DFT results

crystal & symmetry & functional & formation energy [eV per atom] \\
\hline
monoclinic Li3Sc(BO3)2 & C2 & GGA-PBEsol & -2.61 \\
orthorhombic Rb2SrHgSb2 & Pmc2_1 & r2SCAN+rVV10 & -0.71 \\
Cs2HfSe3 & Cmcm & r2SCAN+rVV10 & -1.62 \\
orthorhombic ScSbO4 & Cmmm & r²SCAN & -2.55 \\
AlPS4 & P222 & optB86b-vdW & -0.58 \\
tetragonal TbRh2P2 & P4/nmm & r²SCAN & -1.21 \\
tetragonal LaPd2As2 & I4/mmm & r²SCAN & -0.98 \\
cubic NaBa & Pm-3m & GGA-PBE & 0.01 \\
rhombohedral BaHgF4 & R-3m & r²SCAN & -2.85 \\
tetragonal Co2NiAl4 & P4/mmm & r²SCAN & -0.48 \\
hexagonal tungsten sulfoselenide & P-6m2 & optB86b-vdW & -0.71 \\
trigonal MgBe2N2 & P-3m1 & r²SCAN & -1.21 \\
monoclinic Cd2At2IO9(IO3) & P2_1 & r2SCAN+D4 & -0.66 \\
ZrB2O4F2 & Fmm2 & HSE & -3.01 \\
PbSn & P4/mmm & r2SCAN+rVV10 & 0.10 \\
rhombohedral Nb2CI2 & R-3m & r2SCAN+rVV10 & -0.35 \\